First-principles data

At the r²SCAN+rVV10 level, an isolated slab with 6 metal-atom layers built from bulk P21/c HfO2 in the (100) orientation (pristine surfaces, ε_biaxial = -1.5%) (remark: not checked against measurements) shows an avg. bond length (cation layer no. 1 from the surface, top/bottom avg.) of 2.071 Å, an avg. bond length (cation layer no. 2 from the surface, top/bottom avg.) of 2.112 Å and an avg. bond length (cation layer no. 3 from the surface, top/bottom avg.) of 2.116 Å.

At the HSE06 on r²SCAN geometries level, a Ga atom (bonded to 4 O at 1.83 to 1.88 Å) in a-Ga-Zn-O (cation ratio Ga:Zn = 1:1) (defect-free, melt-quenched sample 2) (remark: such values missed their lab check; a learned potential made the glass) shows a ⁷¹Ga C_Q of 14.3 MHz.

At the rev-vdW-DF2 level, the reaction CHNH* → HCN* + H* on Mo(110) shows a stretched N-H bond length in the TS geometry (bond breaking) of 1.30 Å, an absolute value of the transition-state imaginary frequency, frozen slab of 1262 cm^-1, a net charge on the adsorbate at the saddle point (Bader partitioning) of -1.23 e and a ΔZPE‡ (forward) of -0.20 eV.

At the r²SCAN+rVV10 level, rock salt GaN with Mg on 16.7% of the cation sites and Nb on 8.33% of the cation sites (stress-free, one quasi-random Ga36Mg8Nb4N48 cell) shows an effective coordination number of Ga of 5.8, an average length of bonds to Ga of 2.107 Å, an effective coordination number of Nb of 5.5, an average length of bonds to Nb of 2.078 Å, an effective coordination number of Mg of 5.9 and an average length of bonds to Mg of 2.191 Å.

According to RPBE//rev-vdW-DF2, the dissociation of adsorbed CpH into adsorbed Cp and H on W(110) has a barrier height from the adsorbed reactant to the transition state of 0.29 eV and an apparent activation barrier, referenced to the gas-phase reactant of -0.95 eV.

According to HSE06 on r²SCAN geometries, the (0001) intrinsic stacking fault with ...ABABCBCB... stacking in cadmium sulfide CdS [P63mc] (normal strain of −3% across the plane (negative = compressive), σ_⊥ held at the resulting value and its work included) (remark: not checked against measurements) has a planar fault energy of 7.8 mJ/m².

At the LAK on r²SCAN geometries level, an O atom (bonded to 2 In and 2 Zn; 3.36 Å from the defect) at an O vacancy holding one H (charge -1; as H on metal; the missing O was bonded to 2 In and 2 Zn; nearest metals In at 1.7 Å, Zn at 1.8 Å, In at 2.1 Å, Zn at 2.3 Å and Ga at 3.4 Å) in amorphous InGaZnO4 of low density (5.24 g/cm³) (remark: such values missed their lab check; a learned potential made the glass; it may ionize in a larger cell; metals trap two of the electrons, and in HSE06 such forms are almost never as stable as charge +1) shows an oxygen-17 quadrupolar coupling C_Q of 1.84 MHz.

At the rev-vdW-DF2 level, SiH3SiH2SiH2* on Si-terminated t-MoSi2(112) shows a shortest silicon-silicon bond from adsorbate to surface of 2.35 Å, a Si–H bond length in the adsorbate of 1.50 Å and a d(Si–Si) in the adsorbate of 2.35 Å.

According to ωB97M-V/SMD//B3LYP-D4 with 12 explicit outer waters, B(OH)3 + C3H4O4 = B(C3H3O4)(OH)2(H2O) (aqueous) (ligand, in any protonation state: malonate) (remark: not checked against measurements, and ωB97M-V/SMD's mean absolute error on binding constants is 1.8 log units) has a log10(K_eq) at T = 25 °C of -3.2 and a ΔG°_rxn(25 °C) of 18.0 kJ/mol.

According to transition-state theory on ωB97M-V//r²SCAN+rVV10, dicarbonyl(cyclopentadienyl)(ethyl)ruthenium adsorbed on amorphous Si3N4 with 4.3 NH2 and 4.3 NH per nm² (1.16 nm² cell, gas at 10 Pa) (remark: not checked against measurements; one patch of a glass that a learned potential made; the slab has a lower form) has a common logarithm of the fraction of sites occupied by the intact molecule at equilibrium at 250 °C, disregarding reactions of -6.2.

According to harmonic transition-state theory on r²SCAN+rVV10//rev-vdW-DF2, PF2* → PF* + F* on Al/Co-terminated CoAl(110) (remark: the same calculation in rev-vdW-DF2 missed its lab check on barriers; the slab's lower magnetic state isn't used) has a log10 of the forward rate coefficient in s⁻¹ at 200 °C of 9.6, a log10 of the forward rate coefficient in s⁻¹ at 300 °C of 10.2, a log10 of the forward rate coefficient in s⁻¹ at 400 °C of 10.6 and a common logarithm of the rate constant of the back reaction in s⁻¹ per site, at 300 °C and unit coverages of 8.9.

At the HSE06 on r²SCAN+rVV10 geometries level, monoclinic (P21/c) ZrO2 with Ti on 6.25% of the cation sites (clamped to the polar phase's (001) plane at +3% biaxial strain, in its own lowest orientation, one quasi-random Zr30Ti2O64 cell) (remark: not checked against measurements) shows a total energy relative to the ferroelectric orthorhombic (Pca2_1) film of -112.3 meV per formula unit.